Calculated properties

Q: What does HSE06 give for TiZrCu6Li2Te8 in #216 (remark: doubtful: it includes the strain energy of another functional's geometry)?
A: The LiCu3TiTe4–LiCu3ZrTe4 mixing energy (P-43m endmembers as reference) is 1.006 meV atom⁻¹.